Calculated properties

SiS$_{2}$ (space group P2$_{1}$/c) was studied in r²SCAN+rVV10, where its average QTAIM atomic volume of Si equals 5.8 Å3 and its average QTAIM atomic volume of S equals 31.4 Å3. Within r²SCAN+rVV10, CsRb$_{2}$CuO$_{2}$ (space group I4/mmm) is found to have an average QTAIM atomic volume of Cs of 38.7 Å3, an average QTAIM atomic volume of Rb of 25.1 Å3, an average QTAIM atomic volume of Cu of 22.2 Å3 and an average QTAIM atomic volume of O of 18.6 Å3. Mg$_{8}$Pd$_{2}$Pt (space group C2/m) was studied in r²SCAN, where its average QTAIM atomic volume of Mg equals 7.2 Å3, its average QTAIM atomic volume of Pd equals 46.8 Å3 and its average QTAIM atomic volume of Pt equals 52.0 Å3. Within r²SCAN, HfZrZn (space group I4mm) is found to have an average QTAIM atomic volume of Hf of 19.9 Å3, an average QTAIM atomic volume of Zr of 18.0 Å3 and an average QTAIM atomic volume of Zn of 20.9 Å3. Within r²SCAN, WMo3Fe8 (space group R3m) is found to have an average QTAIM atomic volume of W of 16.8 Å3, an average QTAIM atomic volume of Mo of 15.5 Å3 and an average QTAIM atomic volume of Fe of 11.5 Å3. Within r²SCAN+rVV10, C$_{6}$H$_{15}$ClN$_{4}$O$_{2}$ (space group P1) is found to have an average QTAIM atomic volume of C of 6.5 Å3, an average QTAIM atomic volume of H of 4.4 Å3, an average QTAIM atomic volume of O of 16.1 Å3, an average QTAIM atomic volume of N of 14.8 Å3 and an average QTAIM atomic volume of Cl of 35.6 Å3. Co$_{2}$PdP (space group Cmcm) was studied in r²SCAN, where its average QTAIM atomic volume of Co equals 10.1 Å3, its average QTAIM atomic volume of Pd equals 15.1 Å3 and its average QTAIM atomic volume of P equals 12.1 Å3. Within r²SCAN, SrCu(HF$_{2}$)F$_{4}$ (space group P-1) is found to have an average QTAIM atomic volume of Sr of 16.7 Å3, an average QTAIM atomic volume of Cu of 8.9 Å3, an average QTAIM atomic volume of H of 0.8 Å3 and an average QTAIM atomic volume of F of 14.1 Å3. Within r²SCAN, Sr$_{3}$MoN$_{4}$ (space group Pbca) is found to have an average QTAIM atomic volume of Sr of 18.7 Å3, an average QTAIM atomic volume of Mo of 11.9 Å3 and an average QTAIM atomic volume of N of 19.9 Å3. K$_{2}$Cu$_{2}$PaS$_{4}$ (space group C2/m) was studied in r²SCAN, where its average QTAIM atomic volume of K equals 20.9 Å3, its average QTAIM atomic volume of Cu equals 13.0 Å3, its average QTAIM atomic volume of Pa equals 19.7 Å3 and its average QTAIM atomic volume of S equals 28.3 Å3. Ru$_{2}$CrGa (space group Fm-3m) was studied in r²SCAN, where its average QTAIM atomic volume of Ru equals 16.2 Å3, its average QTAIM atomic volume of Cr equals 9.5 Å3 and its average QTAIM atomic volume of Ga equals 11.0 Å3. Ca3Mg3In8 (space group Immm) was studied in r²SCAN, where its average QTAIM atomic volume of Ca equals 16.2 Å3, its average QTAIM atomic volume of Mg equals 11.2 Å3 and its average QTAIM atomic volume of In equals 35.0 Å3. NbV$_{5}$(PO$_{4}$)$_{6}$ (space group P1) was studied in r²SCAN+U, where its average QTAIM atomic volume of Nb equals 9.0 Å3, its average QTAIM atomic volume of V equals 9.5 Å3, its average QTAIM atomic volume of P equals 2.8 Å3 and its average QTAIM atomic volume of O equals 15.2 Å3. Within r²SCAN, Hf$_{4}$ZrIn (space group C2/m) is found to have an average QTAIM atomic volume of Hf of 21.9 Å3, an average QTAIM atomic volume of Zr of 19.7 Å3 and an average QTAIM atomic volume of In of 25.8 Å3. Within r²SCAN+rVV10, Tl$_{3}$Pu$_{2}$SnTe$_{6}$ (space group C2/m) is found to have an average QTAIM atomic volume of Tl of 32.1 Å3, an average QTAIM atomic volume of Pu of 23.0 Å3, an average QTAIM atomic volume of Sn of 25.7 Å3 and an average QTAIM atomic volume of Te of 41.7 Å3. Cd2P2O7 (space group P-1) was studied in r²SCAN, where its average QTAIM atomic volume of Cd equals 14.6 Å3, its average QTAIM atomic volume of P equals 2.8 Å3 and its average QTAIM atomic volume of O equals 14.2 Å3. Within r²SCAN, CaMgGe (space group Pnma) is found to have an average QTAIM atomic volume of Ca of 15.2 Å3, an average QTAIM atomic volume of Mg of 7.7 Å3 and an average QTAIM atomic volume of Ge of 46.4 Å3. Hf$_{3}$Co$_{8}$Ga (space group R3m) was studied in r²SCAN, where its average QTAIM atomic volume of Hf equals 13.3 Å3, its average QTAIM atomic volume of Co equals 13.0 Å3 and its average QTAIM atomic volume of Ga equals 14.7 Å3. CuPd$_{2}$S$_{4}$ (space group Fd-3m) was studied in r²SCAN, where its average QTAIM atomic volume of Cu equals 13.9 Å3, its average QTAIM atomic volume of Pd equals 14.0 Å3 and its average QTAIM atomic volume of S equals 20.2 Å3. Within r²SCAN, SrAu$_{8}$Al$_{4}$ (space group I4/mmm) is found to have an average QTAIM atomic volume of Sr of 16.4 Å3, an average QTAIM atomic volume of Au of 23.5 Å3 and an average QTAIM atomic volume of Al of 7.4 Å3. Within r²SCAN, orthorhombic ZnInAlF₆ (space group No. 74) is found to have an average QTAIM atomic volume of Zn of 8.4 Å3, an average QTAIM atomic volume of In of 32.1 Å3, an average QTAIM atomic volume of Al of 3.0 Å3 and an average QTAIM atomic volume of F of 13.9 Å3. Within r²SCAN, Ca$_{4}$Pd$_{2}$Ag$_{3}$ (space group P-3m1) is found to have an average QTAIM atomic volume of Ca of 14.5 Å3, an average QTAIM atomic volume of Pd of 31.9 Å3 and an average QTAIM atomic volume of Ag of 27.9 Å3. Within r²SCAN+rVV10, Fr$_{3}$KPo$_{2}$ (space group P-4m2) is found to have an average QTAIM atomic volume of Fr of 49.6 Å3, an average QTAIM atomic volume of K of 28.1 Å3 and an average QTAIM atomic volume of Po of 73.6 Å3. RhSbO4 (space group I41md) was studied in r²SCAN, where its average QTAIM atomic volume of Rh equals 11.8 Å3, its average QTAIM atomic volume of Sb equals 9.1 Å3 and its average QTAIM atomic volume of O equals 11.5 Å3. C$_{11}$H$_{11}$BrO$_{2}$S (space group P-1) was studied in r²SCAN+rVV10, where its average QTAIM atomic volume of C equals 10.8 Å3, its average QTAIM atomic volume of H equals 6.2 Å3, its average QTAIM atomic volume of O equals 17.7 Å3, its average QTAIM atomic volume of S equals 6.8 Å3 and its average QTAIM atomic volume of Br equals 40.1 Å3. La3AuSnS7 (space group P63) was studied in r²SCAN, where its average QTAIM atomic volume of La equals 20.9 Å3, its average QTAIM atomic volume of Au equals 20.6 Å3, its average QTAIM atomic volume of Sn equals 16.6 Å3 and its average QTAIM atomic volume of S equals 26.9 Å3. Within r²SCAN, PtAuIn (space group Pmc2$_{1}$) is found to have an average QTAIM atomic volume of Pt of 19.5 Å3, an average QTAIM atomic volume of Au of 24.7 Å3 and an average QTAIM atomic volume of In of 18.6 Å3. Fe$_{2}$Cl$_{13}$ (space group P-1) was studied in r²SCAN+U+rVV10, where its average QTAIM atomic volume of Fe equals 11.3 Å3 and its average QTAIM atomic volume of Cl equals 29.7 Å3. MgMoFe$_{4}$ (space group F-43m) was studied in r²SCAN, where its average QTAIM atomic volume of Mg equals 5.2 Å3, its average QTAIM atomic volume of Mo equals 18.8 Å3 and its average QTAIM atomic volume of Fe equals 13.9 Å3. CaCo$_{2}$As$_{2}$ (space group P4/nmm) was studied in r²SCAN, where its average QTAIM atomic volume of Ca equals 12.8 Å3, its average QTAIM atomic volume of Co equals 13.6 Å3 and its average QTAIM atomic volume of As equals 20.3 Å3. AgCoPO$_{4}$ (space group I-4) was studied in r²SCAN+U, where its average QTAIM atomic volume of Ag equals 20.9 Å3, its average QTAIM atomic volume of Co equals 11.8 Å3, its average QTAIM atomic volume of P equals 2.8 Å3 and its average QTAIM atomic volume of O equals 15.5 Å3. Within r²SCAN, Au4In3Sn3 (space group P3m1) is found to have an average QTAIM atomic volume of Au of 25.2 Å3, an average QTAIM atomic volume of In of 21.6 Å3 and an average QTAIM atomic volume of Sn of 23.5 Å3.